DFT results

At the PBEsol at r2SCAN's lattice level, As on Ga's site next to interstitial H in zinc-blende GaAs (space group F-43m) (charge +1, C3v symmetry) shows a d(H–As) at the defect (64-atom host supercell, 1 k-point) of 1.568 Å.